Computed values

According to DFT (PBEsol), lanthanum tantalate (P2/c, #13) (+1% axial strain in the [001] direction) has a m_e* of 1.65 mₑ. According to DFT-LDA, ordered ZnS0.75Se0.25 (P3m1, #156) (-1% axial strain in the [0001] direction) has a m_e* of 0.15 mₑ.